Computed values

We ran SevenNet-0 (machine-learned potential) on VWIr2 [Cmmm] (remark: without LO-TO splitting) and found that its ω_max(Γ) is 184 cm^-1. We ran DFT-r2SCAN on ReIr5 [Cmmm] (-1.5% biaxial strain in the (001) plane) (remark: without LO-TO splitting) and found that its ω_max(Γ) is 217 cm^-1.